{"formula": "trigonal SrAl2Ge2", "sg": "P-3m1", "case": "structure optimized with r2SCAN", "xc": "GGA-PBEsol", "remark": "it has a gap, or nearly one, in some functional, so may be no metal", "areal ballistic conductance for transport normal to the (0001) plane [×10¹⁵ S/m²]": 0.0598, "areal ballistic conductance for transport normal to the (10-10) plane [×10¹⁵ S/m²]": 0.106, "areal ballistic conductance for transport normal to the (11-20) plane [×10¹⁵ S/m²]": 0.108, "areal ballistic conductance for transport normal to the (10-11) plane [×10¹⁵ S/m²]": 0.0999}
{"formula": "antiperovskite Sc3InN", "case": "structure optimized with r2SCAN", "xc": "GGA-PBEsol", "areal ballistic conductance for transport normal to the (001) plane [×10¹⁵ S/m²]": 0.377, "areal ballistic conductance for transport normal to the (110) plane [×10¹⁵ S/m²]": 0.368, "areal ballistic conductance for transport normal to the (111) plane [×10¹⁵ S/m²]": 0.371}
{"formula": "orthorhombic Mg2Ru5B4", "sg": "Pbam", "case": "crystal structure from r2SCAN, cell edges c, a, b in order of increasing length", "xc": "HSE", "areal ballistic conductance for transport normal to the (111) plane [×10¹⁵ S/m²]": 0.370}
{"formula": "cubic YMgCu4", "sg": "F-43m", "case": "structure optimized with r2SCAN", "xc": "GGA-PBEsol", "areal ballistic conductance for transport normal to the (001) plane [×10¹⁵ S/m²]": 0.540, "areal ballistic conductance for transport normal to the (110) plane [×10¹⁵ S/m²]": 0.595, "areal ballistic conductance for transport normal to the (111) plane [×10¹⁵ S/m²]": 0.592}
{"formula": "T1-pentamolybdenum trisilicide", "xc": "HSE", "remark": "not checked against measurements", "areal ballistic conductance for transport normal to the (001) plane [×10¹⁵ S/m²]": 0.390, "areal ballistic conductance for transport normal to the (100) plane [×10¹⁵ S/m²]": 0.462, "areal ballistic conductance for transport normal to the (110) plane [×10¹⁵ S/m²]": 0.429, "areal ballistic conductance for transport normal to the (101) plane [×10¹⁵ S/m²]": 0.412, "areal ballistic conductance for transport normal to the (111) plane [×10¹⁵ S/m²]": 0.419, "mean ballistic G/A, averaged over all planes [×10¹⁵ S/m²]": 0.435}
{"formula": "Li2AuIn", "sg": "F-43m", "xc": "LAK", "remark": "not checked against measurements", "areal ballistic conductance for transport normal to the (001) plane [×10¹⁵ S/m²]": 0.775, "areal ballistic conductance for transport normal to the (110) plane [×10¹⁵ S/m²]": 0.754, "areal ballistic conductance for transport normal to the (111) plane [×10¹⁵ S/m²]": 0.770, "mean ballistic G/A, averaged over all planes [×10¹⁵ S/m²]": 0.766}
{"formula": "tetragonal La3V2N6", "sg": "I4/mmm", "case": "structure optimized with r2SCAN", "xc": "GGA-PBEsol", "areal ballistic conductance for transport normal to the (001) plane [×10¹⁵ S/m²]": 0.0799, "areal ballistic conductance for transport normal to the (100) plane [×10¹⁵ S/m²]": 0.301, "areal ballistic conductance for transport normal to the (110) plane [×10¹⁵ S/m²]": 0.319, "areal ballistic conductance for transport normal to the (101) plane [×10¹⁵ S/m²]": 0.296, "areal ballistic conductance for transport normal to the (111) plane [×10¹⁵ S/m²]": 0.316}
{"formula": "hexagonal Zr5Sn3Si", "sg": "P6_3/mcm", "case": "structure optimized with r2SCAN", "xc": "HSE", "areal ballistic conductance for transport normal to the (0001) plane [×10¹⁵ S/m²]": 0.406, "areal ballistic conductance for transport normal to the (10-10) plane [×10¹⁵ S/m²]": 0.242, "areal ballistic conductance for transport normal to the (11-20) plane [×10¹⁵ S/m²]": 0.248, "areal ballistic conductance for transport normal to the (10-11) plane [×10¹⁵ S/m²]": 0.371}
{"formula": "orthorhombic YRhGe", "sg": "Pnma", "case": "r2SCAN-relaxed structure, b < a < c", "xc": "HSE", "areal ballistic conductance for transport normal to the (001) plane [×10¹⁵ S/m²]": 0.245, "areal ballistic conductance for transport normal to the (100) plane [×10¹⁵ S/m²]": 0.251, "areal ballistic conductance for transport normal to the (010) plane [×10¹⁵ S/m²]": 0.349, "areal ballistic conductance for transport normal to the (110) plane [×10¹⁵ S/m²]": 0.328, "areal ballistic conductance for transport normal to the (101) plane [×10¹⁵ S/m²]": 0.263, "areal ballistic conductance for transport normal to the (011) plane [×10¹⁵ S/m²]": 0.346}
{"formula": "cubic Li2AuGa", "sg": "F-43m", "case": "structure optimized with r2SCAN", "xc": "LAK", "areal ballistic conductance for transport normal to the (001) plane [×10¹⁵ S/m²]": 0.852, "areal ballistic conductance for transport normal to the (110) plane [×10¹⁵ S/m²]": 0.829, "areal ballistic conductance for transport normal to the (111) plane [×10¹⁵ S/m²]": 0.843}
{"formula": "hexagonal Lu5Sn3", "sg": "P6_3/mcm", "case": "structure optimized with r2SCAN", "xc": "LAK", "areal ballistic conductance for transport normal to the (0001) plane [×10¹⁵ S/m²]": 0.215, "areal ballistic conductance for transport normal to the (10-10) plane [×10¹⁵ S/m²]": 0.184, "areal ballistic conductance for transport normal to the (11-20) plane [×10¹⁵ S/m²]": 0.186, "areal ballistic conductance for transport normal to the (10-11) plane [×10¹⁵ S/m²]": 0.209}
{"formula": "orthorhombic CaMgPd", "sg": "Pnma", "case": "r2SCAN-relaxed structure, b < a < c", "xc": "r2SCAN with spin–orbit coupling", "areal ballistic conductance for transport normal to the (111) plane [×10¹⁵ S/m²]": 0.481}
{"formula": "orthorhombic NbIrSi", "sg": "Pnma", "case": "r2SCAN-relaxed structure, b < a < c", "xc": "GGA-PBEsol", "areal ballistic conductance for transport normal to the (001) plane [×10¹⁵ S/m²]": 0.143, "areal ballistic conductance for transport normal to the (100) plane [×10¹⁵ S/m²]": 0.163, "areal ballistic conductance for transport normal to the (010) plane [×10¹⁵ S/m²]": 0.193, "areal ballistic conductance for transport normal to the (110) plane [×10¹⁵ S/m²]": 0.185, "areal ballistic conductance for transport normal to the (101) plane [×10¹⁵ S/m²]": 0.154, "areal ballistic conductance for transport normal to the (011) plane [×10¹⁵ S/m²]": 0.190}
{"formula": "orthorhombic CaPdIn2", "sg": "Cmcm", "case": "at the r2SCAN equilibrium geometry, lattice constants ordered a < c < b", "xc": "HSE", "areal ballistic conductance for transport normal to the (001) plane [×10¹⁵ S/m²]": 0.535, "areal ballistic conductance for transport normal to the (100) plane [×10¹⁵ S/m²]": 0.475, "areal ballistic conductance for transport normal to the (010) plane [×10¹⁵ S/m²]": 0.386, "areal ballistic conductance for transport normal to the (110) plane [×10¹⁵ S/m²]": 0.467, "areal ballistic conductance for transport normal to the (101) plane [×10¹⁵ S/m²]": 0.489, "areal ballistic conductance for transport normal to the (011) plane [×10¹⁵ S/m²]": 0.499}
{"formula": "orthorhombic Lu3Ir3Ga8", "sg": "Immm", "case": "structure optimized with r2SCAN, axes chosen so that c > b > a", "xc": "HSE", "areal ballistic conductance for transport normal to the (001) plane [×10¹⁵ S/m²]": 0.232, "areal ballistic conductance for transport normal to the (100) plane [×10¹⁵ S/m²]": 0.419, "areal ballistic conductance for transport normal to the (010) plane [×10¹⁵ S/m²]": 0.328, "areal ballistic conductance for transport normal to the (110) plane [×10¹⁵ S/m²]": 0.405, "areal ballistic conductance for transport normal to the (101) plane [×10¹⁵ S/m²]": 0.404, "areal ballistic conductance for transport normal to the (011) plane [×10¹⁵ S/m²]": 0.315}
{"formula": "tetragonal Ti2Rh", "sg": "I4/mmm", "case": "structure optimized with r2SCAN", "xc": "r²SCAN", "areal ballistic conductance for transport normal to the (001) plane [×10¹⁵ S/m²]": 0.404, "areal ballistic conductance for transport normal to the (100) plane [×10¹⁵ S/m²]": 0.584, "areal ballistic conductance for transport normal to the (110) plane [×10¹⁵ S/m²]": 0.508, "areal ballistic conductance for transport normal to the (101) plane [×10¹⁵ S/m²]": 0.564, "areal ballistic conductance for transport normal to the (111) plane [×10¹⁵ S/m²]": 0.511}
{"formula": "cubic La4MgIr", "sg": "F-43m", "case": "structure optimized with r2SCAN", "xc": "LAK", "areal ballistic conductance for transport normal to the (001) plane [×10¹⁵ S/m²]": 0.174, "areal ballistic conductance for transport normal to the (110) plane [×10¹⁵ S/m²]": 0.167, "areal ballistic conductance for transport normal to the (111) plane [×10¹⁵ S/m²]": 0.169}
{"formula": "orthorhombic NbRuP", "sg": "Pnma", "case": "r2SCAN-relaxed structure, b < a < c", "xc": "HSE", "areal ballistic conductance for transport normal to the (001) plane [×10¹⁵ S/m²]": 0.126, "areal ballistic conductance for transport normal to the (100) plane [×10¹⁵ S/m²]": 0.174, "areal ballistic conductance for transport normal to the (010) plane [×10¹⁵ S/m²]": 0.184, "areal ballistic conductance for transport normal to the (110) plane [×10¹⁵ S/m²]": 0.188, "areal ballistic conductance for transport normal to the (101) plane [×10¹⁵ S/m²]": 0.159, "areal ballistic conductance for transport normal to the (011) plane [×10¹⁵ S/m²]": 0.177}
{"formula": "CrB-type vanadium monoboride", "case": "crystal structure from r2SCAN, cell edges c, a, b in order of increasing length", "xc": "r²SCAN", "areal ballistic conductance for transport normal to the (111) plane [×10¹⁵ S/m²]": 0.541}
{"formula": "orthorhombic divanadium phosphide", "sg": "Pnma", "case": "r2SCAN-relaxed structure, b < a < c", "xc": "GGA-PBEsol", "areal ballistic conductance for transport normal to the (001) plane [×10¹⁵ S/m²]": 0.592, "areal ballistic conductance for transport normal to the (100) plane [×10¹⁵ S/m²]": 0.710, "areal ballistic conductance for transport normal to the (010) plane [×10¹⁵ S/m²]": 0.589, "areal ballistic conductance for transport normal to the (110) plane [×10¹⁵ S/m²]": 0.620, "areal ballistic conductance for transport normal to the (101) plane [×10¹⁵ S/m²]": 0.664, "areal ballistic conductance for transport normal to the (011) plane [×10¹⁵ S/m²]": 0.589}
{"formula": "orthorhombic Ba2Cu3P4", "sg": "Ibam", "case": "crystal structure from r2SCAN, cell edges c, a, b in order of increasing length", "xc": "HSE", "areal ballistic conductance for transport normal to the (001) plane [×10¹⁵ S/m²]": 0.245, "areal ballistic conductance for transport normal to the (100) plane [×10¹⁵ S/m²]": 0.275, "areal ballistic conductance for transport normal to the (010) plane [×10¹⁵ S/m²]": 0.209, "areal ballistic conductance for transport normal to the (110) plane [×10¹⁵ S/m²]": 0.262, "areal ballistic conductance for transport normal to the (101) plane [×10¹⁵ S/m²]": 0.271, "areal ballistic conductance for transport normal to the (011) plane [×10¹⁵ S/m²]": 0.232}
{"formula": "hexagonal YNi4B", "sg": "P6/mmm", "xc": "HSE", "remark": "not checked against measurements; this method has a lower state, which isn't used", "areal ballistic conductance for transport normal to the (0001) plane [×10¹⁵ S/m²]": 0.600, "areal ballistic conductance for transport normal to the (10-10) plane [×10¹⁵ S/m²]": 0.292, "areal ballistic conductance for transport normal to the (11-20) plane [×10¹⁵ S/m²]": 0.297, "areal ballistic conductance for transport normal to the (10-11) plane [×10¹⁵ S/m²]": 0.438, "mean ballistic G/A, averaged over all planes [×10¹⁵ S/m²]": 0.433}
{"formula": "Li2Tl", "sg": "Cmcm", "case": "r2SCAN structure, axes a < c < b", "xc": "r2SCAN with spin–orbit coupling", "areal ballistic conductance for transport normal to the (111) plane [×10¹⁵ S/m²]": 0.464}
{"formula": "La7Pd3", "sg": "P63mc", "case": "r2SCAN structure", "xc": "r²SCAN", "areal ballistic conductance for transport normal to the (0001) plane [×10¹⁵ S/m²]": 0.300, "areal ballistic conductance for transport normal to the (10-10) plane [×10¹⁵ S/m²]": 0.212, "areal ballistic conductance for transport normal to the (11-20) plane [×10¹⁵ S/m²]": 0.215, "areal ballistic conductance for transport normal to the (10-11) plane [×10¹⁵ S/m²]": 0.272}
{"formula": "β-brass (CuZn)", "sg": "Pm-3m", "xc": "LAK", "remark": "not checked against measurements", "areal ballistic conductance for transport normal to the (001) plane [×10¹⁵ S/m²]": 1.03, "areal ballistic conductance for transport normal to the (110) plane [×10¹⁵ S/m²]": 1.02, "areal ballistic conductance for transport normal to the (111) plane [×10¹⁵ S/m²]": 1.08, "mean ballistic G/A, averaged over all planes [×10¹⁵ S/m²]": 1.04}
{"formula": "orthorhombic BaSn", "sg": "Cmcm", "case": "crystal structure from r2SCAN, cell edges c, a, b in order of increasing length", "xc": "LAK", "areal ballistic conductance for transport normal to the (001) plane [×10¹⁵ S/m²]": 0.0970, "areal ballistic conductance for transport normal to the (100) plane [×10¹⁵ S/m²]": 0.0692, "areal ballistic conductance for transport normal to the (010) plane [×10¹⁵ S/m²]": 0.0341, "areal ballistic conductance for transport normal to the (110) plane [×10¹⁵ S/m²]": 0.0670, "areal ballistic conductance for transport normal to the (101) plane [×10¹⁵ S/m²]": 0.0874, "areal ballistic conductance for transport normal to the (011) plane [×10¹⁵ S/m²]": 0.0921}
{"formula": "hexagonal tantalum heminitride", "sg": "P-31m", "case": "structure optimized with r2SCAN", "xc": "r2SCAN with spin–orbit coupling", "areal ballistic conductance for transport normal to the (0001) plane [×10¹⁵ S/m²]": 0.625, "areal ballistic conductance for transport normal to the (10-10) plane [×10¹⁵ S/m²]": 0.351, "areal ballistic conductance for transport normal to the (11-20) plane [×10¹⁵ S/m²]": 0.363, "areal ballistic conductance for transport normal to the (10-11) plane [×10¹⁵ S/m²]": 0.487}
{"formula": "delafossite platinum cobalt oxide", "case": "structure optimized with r2SCAN", "xc": "LAK", "areal ballistic conductance for transport normal to the (0001) plane [×10¹⁵ S/m²]": 0.0102, "areal ballistic conductance for transport normal to the (10-10) plane [×10¹⁵ S/m²]": 0.405, "areal ballistic conductance for transport normal to the (11-20) plane [×10¹⁵ S/m²]": 0.442, "areal ballistic conductance for transport normal to the (10-11) plane [×10¹⁵ S/m²]": 0.402}
{"formula": "tetragonal Ba2Bi", "sg": "I4/mmm", "case": "structure optimized with r2SCAN", "xc": "r2SCAN with spin–orbit coupling", "remark": "without dispersion, so weakly bound layers or chains may lie too far apart", "areal ballistic conductance for transport normal to the (001) plane [×10¹⁵ S/m²]": 0.0305, "areal ballistic conductance for transport normal to the (100) plane [×10¹⁵ S/m²]": 0.155, "areal ballistic conductance for transport normal to the (110) plane [×10¹⁵ S/m²]": 0.141, "areal ballistic conductance for transport normal to the (101) plane [×10¹⁵ S/m²]": 0.150, "areal ballistic conductance for transport normal to the (111) plane [×10¹⁵ S/m²]": 0.139}
{"formula": "orthorhombic BaPb", "sg": "Cmcm", "case": "crystal structure from r2SCAN, cell edges c, a, b in order of increasing length", "xc": "HSE", "areal ballistic conductance for transport normal to the (111) plane [×10¹⁵ S/m²]": 0.143}
{"formula": "cubic MoZn7", "sg": "Fm-3m", "case": "structure optimized with r2SCAN", "xc": "LAK", "areal ballistic conductance for transport normal to the (001) plane [×10¹⁵ S/m²]": 0.504, "areal ballistic conductance for transport normal to the (110) plane [×10¹⁵ S/m²]": 0.475, "areal ballistic conductance for transport normal to the (111) plane [×10¹⁵ S/m²]": 0.467}
{"formula": "hexagonal Li5Ni3N3", "sg": "P-62m", "xc": "r2SCAN with spin–orbit coupling", "remark": "not checked against measurements", "areal ballistic conductance for transport normal to the (0001) plane [×10¹⁵ S/m²]": 1.28, "areal ballistic conductance for transport normal to the (10-10) plane [×10¹⁵ S/m²]": 0.109, "areal ballistic conductance for transport normal to the (11-20) plane [×10¹⁵ S/m²]": 0.113, "areal ballistic conductance for transport normal to the (10-11) plane [×10¹⁵ S/m²]": 1.09, "mean ballistic G/A, averaged over all planes [×10¹⁵ S/m²]": 0.652}